Calculated properties

When neutral Li in an interstitial position in B-type Lu₂O₃ (lutetium-rich, 30 atoms/cell) is calculated with HSE06 (remark: doubtful: it includes the strain energy of another functional's geometry), the defect formation enthalpy ΔH_f is 2.58 eV.
When a neutral Ge-on-Cu antisite (4-fold site) in Y₂Cu₃GaGe₄ (P4̄m2, No. 115) (30-atom host supercell, chemical potentials taken from the elemental phases) is calculated with BEEF-vdW (remark: doubtful: it includes the strain energy of another functional's geometry), the defect formation enthalpy ΔH_f is 2.13 eV.
When a neutral N interstitial in Sc2InAl3N6 (P-3m1) (48-atom cell, from the pure elements) is calculated with HSE06 (remark: doubtful: it includes the strain energy of another functional's geometry), the defect formation enthalpy ΔH_f is 4.67 eV.
We ran r²SCAN on a neutral Si vacancy defect (site 2 of 5) in Ge₇Si₅ (Pm, No. 6) (silicon-rich, 24 atoms/cell) and found that its defect formation enthalpy ΔH_f is 3.05 eV.
When a neutral Te self-interstitial in Hf₂TaSe₃Te₃ (P3m1, No. 156) (36-atom host supercell, chemical potentials taken from the elemental phases) is calculated with r2SCAN+D3(BJ) (remark: doubtful: a reported test of magnetic order or of stability may not show what is said of it), the defect formation enthalpy ΔH_f is 1.76 eV.
When a neutral Pt vacancy defect in Hf₂V₃Pt (R3̄m, No. 166) (24-atom host supercell, chemical potentials taken from the elemental phases) is calculated with TM (remark: doubtful: the cell isn't fully relaxed), the defect formation enthalpy ΔH_f is 5.70 eV.
We ran MS0 on a neutral Ge-on-Rh antisite (5-fold site) in Rh₅Ge₇ (I4mm, No. 107) (germanium-rich, 36 atoms/cell) (remark: doubtful: it includes the strain energy of another functional's geometry) and found that its defect formation enthalpy ΔH_f is 1.73 eV.
When a neutral O vacancy (site 1 of 2) in NaScPb2O6 (R3) (30-atom cell, from the pure elements) is calculated with LDA (remark: doubtful: it includes the strain energy of another functional's geometry), the defect formation enthalpy ΔH_f is 2.44 eV.
We ran SevenNet-l3i5 (machine-learned potential) on a neutral Ni vacancy (site 3 of 4) in TaNi9Sb2 (P4/mmm) (48-atom cell, from the pure elements) and found that its defect formation enthalpy ΔH_f is 0.42 eV.
We ran LDA on a neutral K self-interstitial in KNaTiF₆ (P312, No. 149) (27-atom host supercell, chemical potentials taken from the elemental phases) (remark: doubtful: it includes the strain energy of another functional's geometry) and found that its defect formation enthalpy ΔH_f is -1.58 eV.
We ran MS-PBEl on neutral H in an interstitial position in RuSn (Pm3̄m, No. 221) (tin-rich, 32 atoms/cell) (remark: doubtful: it includes the strain energy of another functional's geometry) and found that its defect formation enthalpy ΔH_f is 1.38 eV.
When a neutral Ge-on-As antisite in La₂Ni₂GeAs (P6̄m2, No. 187) (24-atom host supercell, chemical potentials taken from the elemental phases) is calculated with r2SCAN+SOC, the defect formation enthalpy ΔH_f is 1.35 eV.
We ran HSE06 on a neutral Se vacancy defect (next to 1 Bi and 2 In) in Bi₂InSe₄Cl (C2/m, No. 12) (24-atom host supercell, chemical potentials taken from the elemental phases) (remark: doubtful: it includes the strain energy of another functional's geometry) and found that its defect formation enthalpy ΔH_f is 2.55 eV.
When a neutral In-on-Ga antisite in NaIn2GaF6 (Fm-3m) (40-atom cell, from the pure elements) is calculated with r²SCAN, the defect formation enthalpy ΔH_f is 0.81 eV.
When a neutral Sr vacancy (14-fold site) in Sr5Ge2Sb (Fmmm) (32-atom cell, from the pure elements) is calculated with PBEsol, the defect formation enthalpy ΔH_f is 1.14 eV.
When neutral O in an interstitial position in TlCdAsBr₆ (P312, No. 149) (27-atom host supercell, chemical potentials taken from the elemental phases) is calculated with r²SCAN, the defect formation enthalpy ΔH_f is 0.22 eV.
When a neutral Cu vacancy defect in TiCuAl₄ (I4/mmm, No. 139) (24-atom host supercell, chemical potentials taken from the elemental phases) is calculated with PET-OMat-S (machine-learned potential), the defect formation enthalpy ΔH_f is 1.35 eV.
We ran PBEsol on a neutral La interstitial in La6IrTe2 (P31m) (27-atom cell, from the pure elements) and found that its defect formation enthalpy ΔH_f is 2.73 eV.
We ran r²SCAN on a neutral Ni-on-Fe antisite (next to 7 Fe, 4 Ga and 3 Ni) in Fe₄NiGa₂ (R3̄m, No. 166) (28-atom host supercell, chemical potentials taken from the elemental phases) and found that its defect formation enthalpy ΔH_f is -0.30 eV.
When a neutral Al-on-Ga antisite (site 2 of 4) in Ga2AlPSb2 (P1) (36-atom cell, from the pure elements) is calculated with PBEsol, the defect formation enthalpy ΔH_f is -0.17 eV.
When a neutral Ni vacancy defect in ScNi₄Ga (F4̄3m, No. 216) (24-atom host supercell, chemical potentials taken from the elemental phases) is calculated with HSE06 (remark: doubtful: it includes the strain energy of another functional's geometry), the defect formation enthalpy ΔH_f is 1.13 eV.
When a neutral W-on-Mo antisite (site 4 of 4) in W₅Mo₇ (P2/m, No. 10) (molybdenum-rich, 24 atoms/cell) is calculated with HSE06 (remark: doubtful: it includes the strain energy of another functional's geometry), the defect formation enthalpy ΔH_f is 0.00 eV.
We ran r²SCAN on a neutral Ru-on-Al antisite in RuCuAl₄ (P4/mmm, No. 123) (24-atom host supercell, chemical potentials taken from the elemental phases) and found that its defect formation enthalpy ΔH_f is 1.08 eV.
When a neutral Sc vacancy defect (site 2 of 3) in Sc₂Se₃ (P3̄1c, No. 163) (selenium-rich, 40 atoms/cell) is calculated with OFR2 (remark: doubtful: it includes the strain energy of another functional's geometry), the defect formation enthalpy ΔH_f is 2.33 eV.
When a neutral Nb-on-Ga antisite in GaNbO₄ (I4₁md, No. 109) (36-atom host supercell, chemical potentials taken from the elemental phases) is calculated with SevenNet-0 (machine-learned potential), the defect formation enthalpy ΔH_f is -1.61 eV.
When a neutral Pt vacancy (site 4 of 4) in Pt9Zn2Sn (P4/mmm) (24-atom cell, from the pure elements) is calculated with MACE-MPA-0 (machine-learned potential), the defect formation enthalpy ΔH_f is 0.90 eV.
We ran BEEF-vdW on a neutral S-on-Sn antisite in CdSnS₂ (P4/mmm, No. 123) (32-atom host supercell, chemical potentials taken from the elemental phases) (remark: doubtful: it includes the strain energy of another functional's geometry) and found that its defect formation enthalpy ΔH_f is 2.07 eV.
We ran HSE06 on a neutral La vacancy (next to 4 Ge and 3 In) in La2InGe (Amm2) (28-atom cell, from the pure elements) (remark: doubtful: it includes the strain energy of another functional's geometry) and found that its defect formation enthalpy ΔH_f is 3.09 eV.
We ran r2SCAN+SOC on a neutral Rh vacancy (site 1 of 2) in BaRh2Si9 (P-1) (48-atom cell, from the pure elements) (remark: doubtful: it includes the strain energy of another functional's geometry) and found that its defect formation enthalpy ΔH_f is 4.49 eV.
We ran SevenNet-l3i5 (machine-learned potential) on a neutral Pt vacancy defect (site 3 of 3) in Sc₂Pt₈As (P4/mmm, No. 123) (33-atom host supercell, chemical potentials taken from the elemental phases) and found that its defect formation enthalpy ΔH_f is 0.81 eV.
We ran PBEsol on a neutral In-on-Pd antisite (site 4 of 5) in MgPd₁₄In (P4/mmm, No. 123) (32-atom host supercell, chemical potentials taken from the elemental phases) and found that its defect formation enthalpy ΔH_f is -0.68 eV.
We ran rev-vdW-DF2 on neutral Li in an interstitial position in ZrSnPt₂S₈ (P3m1, No. 156) (36-atom host supercell, chemical potentials taken from the elemental phases) and found that its defect formation enthalpy ΔH_f is -1.77 eV.